Calculated properties

formula; symmetry; case; theory; remark; result
Nb4CN2; I4/mmm, No. 139; (100) facet, 6.6 Å thin film; DFT (PBE); -; DOS within ~0.2 eV of EF 0.573 states/eV per atom
Ta2CS; R-3m, No. 166; -; r2SCAN meta-GGA; -; "DOS within ~0.2 eV of EF 0.359 states/eV per atom; mean carrier speed at the Fermi energy 5.551 10⁵ m/s"
orthorhombic ruthenium diboride; -; (100) facet, 5.7 Å thin film; optB88-vdW; -; DOS within ~0.2 eV of EF 0.363 states/eV per atom
NbTa5N6; P-62m, No. 189; (10-10) facet, 9.0 Å thin film; DFT (PBEsol); -; DOS within ~0.2 eV of EF 0.460 states/eV per atom
TiHfSi; Cmcm, No. 63; (001) facet, 8.6 Å thin film; DFT (PBEsol); -; DOS within ~0.2 eV of EF 1.290 states/eV per atom
TiNbGe4; F222; (110) surface, 4.3 Å film; DFT (PBEsol); -; DOS within ~0.2 eV of EF 0.486 states/eV per atom
CuAu-type PtNi; -; (110) facet, 3.8 Å thin film; DFT (PBE); -; "DOS within ~0.2 eV of EF 1.545 states/eV per atom; spin polarisation near the Fermi level -61.28 %; highest spin magnetic moment among all atomic sites 0.864 μB"
NaTl-type LiZn; Fd-3m; (111) surface, 10.7 Å film; DFT-LDA; -; DOS within ~0.2 eV of EF 0.377 states/eV per atom
NbMo; Cmmm; (100) surface, 6.5 Å film; DFT (PBE); -; DOS within ~0.2 eV of EF 1.920 states/eV per atom
rock-salt hafnium mononitride; Fm-3m, No. 225; (001) facet, 13.5 Å thin film; PBEsol+SOC; -; DOS within ~0.2 eV of EF 0.256 states/eV per atom
NbWSi4; Cmmm; (100) surface, 9.1 Å film; r2SCAN meta-GGA; -; DOS within ~0.2 eV of EF 0.496 states/eV per atom
CoTiSi; Pnma, No. 62; (100) facet, 6.1 Å thin film; r2SCAN meta-GGA; -; DOS within ~0.2 eV of EF 0.814 states/eV per atom
ruthenium aluminide (RuAl); P2_13, No. 198; (001) facet, 7.1 Å thin film; DFT (PBEsol); -; DOS within ~0.2 eV of EF 0.878 states/eV per atom
TiAgGe; -; (10-10) film, film thickness ~12 Å, plane indexed on the ordered lattice, Zn replacing the outermost Ag atoms; DFT (PBEsol); -; "DOS within ~0.2 eV of EF 0.703 states/eV per atom; spin polarisation near the Fermi level -4.90 %; highest spin magnetic moment among all atomic sites 0.437 μB"
platinum ditelluride (PtTe2); -; (10-10) film, approximately 14 Å thick, with Se on the outermost Te sites; optB88-vdW; -; DOS within ~0.2 eV of EF 0.407 states/eV per atom
Ag3Au; -; (111) film, about 9 Å thick, with Al for the outermost Au; DFT (PBEsol); doubtful; DOS within ~0.2 eV of EF 0.369 states/eV per atom
Na2Zn; I4/mcm; -; DFT (PBE); -; DOS within ~0.2 eV of EF 0.431 states/eV per atom
Al2NiPt; I4/mmm, No. 139; (100) facet, 4.1 Å thin film; r2SCAN meta-GGA; -; DOS within ~0.2 eV of EF 0.524 states/eV per atom
PtCo2Si6; P-3m1, No. 164; -; r2SCAN meta-GGA; doubtful; DOS within ~0.2 eV of EF 0.241 states/eV per atom
InVSe4; P2/m; sheet, 1 layer; DFT (PBE); -; "DOS within ~0.2 eV of EF 0.568 states/eV per atom; spin polarisation near the Fermi level 42.95 %; highest spin magnetic moment among all atomic sites 0.849 μB"
Pb4AuCo; I422, No. 97; (100) facet, 13.8 Å thin film; DFT-LDA; -; DOS within ~0.2 eV of EF 0.681 states/eV per atom
O1-cobalt dioxide; P-3m1, No. 164; sheet, 3 layers thick; r²SCAN+D3(BJ); -; "DOS within ~0.2 eV of EF 0.656 states/eV per atom; spin polarisation near the Fermi level -97.32 %; highest spin magnetic moment among all atomic sites 0.717 μB"
Ni3In2Sb2; C2/m; (001) surface, 9.9 Å film; DFT (PBEsol); -; DOS within ~0.2 eV of EF 0.452 states/eV per atom
HfZr; P-6m2; (11-20) surface, 9.5 Å film; AM05; doubtful; DOS within ~0.2 eV of EF 0.868 states/eV per atom
PdAgCuIn; P3m1; (11-20) surface, 6.1 Å film; PW91; doubtful; DOS within ~0.2 eV of EF 0.357 states/eV per atom
VTiO4; Cmmm, No. 65; -; DFT (PBE); -; "DOS within ~0.2 eV of EF 0.488 states/eV per atom; spin polarisation near the Fermi level 99.63 %; highest spin magnetic moment among all atomic sites 0.953 μB"
Rh; Fm-3m; -; r2SCAN meta-GGA; -; "DOS within ~0.2 eV of EF 1.279 states/eV per atom; mean carrier speed at the Fermi energy 6.238 10⁵ m/s"
NiCoHfSi2; I-4m2, No. 119; (100) facet, 5.6 Å thin film; RPBE; -; DOS within ~0.2 eV of EF 0.982 states/eV per atom
body-centered tetragonal indium; -; -; DFT (PBEsol); -; "DOS within ~0.2 eV of EF 0.452 states/eV per atom; mean carrier speed at the Fermi energy 14.58 10⁵ m/s"
W5Mo; Cmmm, No. 65; -; DFT (PBE); -; DOS within ~0.2 eV of EF 0.491 states/eV per atom
Cr2Nb2CN; P4mm, No. 99; -; DFT (PBEsol); -; "DOS within ~0.2 eV of EF 0.404 states/eV per atom; Hill shear modulus 173.5 GPa; Hill-averaged Young's modulus 436.0 GPa; elastic stiffness coefficient c11 547.0 GPa; elastic stiffness coefficient c12 230.1 GPa; elastic stiffness coefficient c13 151.6 GPa"
4H-Ag; P63/mmc; -; DFT-LDA; -; "DOS within ~0.2 eV of EF 0.268 states/eV per atom; mean carrier speed at the Fermi energy 13.64 10⁵ m/s"